## Sn4SbP2 [R-3m, rhombohedral], (11-20) surface plane, film 10.2 angstroms in thickness
DFT-r2SCAN results
work function: 4.34 eV

## InMgBr3 [Pnma, orthorhombic], (010) surface plane, film 7.8 angstroms in thickness
SOGGA results
electron affinity: 2.97 eV

## Nb4SbSe8 [F-43m, cubic]
DFT-PBEsol results
lowest optical phonon at the zone centre (negative if imaginary): -70.96 cm⁻¹

## CrV2B6 [P6/mmm, hexagonal], (10-10) surface plane, film 8.9 angstroms in thickness
DFT-PBEsol results
work function: 5.33 eV

## Ga2AgPt2 [P4/mbm, tetragonal]
DFT-HSE06 results
calculated band gap: 0.00 eV

## Cs2RbMnO4 [Imm2]
GAM results
remark: doubtful: it includes the strain energy of another functional's geometry
energy of formation: -1.37 eV/atom

## TiHf3Se8 [R-3m, rhombohedral], neutral O at an interstitial site, 24-atom cell, chemical potentials of the pure elements
r2SCAN+D3(BJ) results
defect formation energy: -1.84 eV

## V5Ni [Cmmm]
DFT-HSE06 results
density of states within about 0.2 eV of the Fermi level: 0.788 states/eV per atom